DFT results

Zr3HfS8 in P-4m2 was studied in DFT-PBE (remark: doubtful: it includes the strain energy of another functional's geometry), where its ΔEf equals -1.3 eV/atom.
AlCu6Ge in Pmm2, no. 25 was studied in DFT-PBEsol, where its ΔEf equals -0.1 eV/atom.
ReCd2C2 in Imm2, no. 44 was studied in PET-OMat-S (machine-learned potential), where its ΔEf equals 1.0 eV/atom.
Within DFT-PBE, SnSi3CGe3 in Amm2 is found to have a ΔEf of 0.4 eV/atom.